monoclinic HfO2 (space group P21/c), F on O's site next to S on O's site, charge 0, spin 1/2, on the O site with 3 Hf at a mean 2.08 Å and the O site with 3 Hf at a mean 2.08 Å, about C1 symmetry, nucleus: Hf with 5 O at 2.12 to 2.20 Å, 1 F at 2.30 Å and 1 S at 2.40 Å, with the most spin | r2SCAN on HSE06 geometries (remark: hardly checked against measurements for such a metal; this charge is never the stable one; the orbital term is left out, and may be large; the isotropic part lacks core polarization) | isotropic ¹⁷⁷Hf hyperfine coupling a -36.4 MHz | axial ¹⁷⁷Hf hyperfine coupling b (A∥ = a + 2b) -4.79 MHz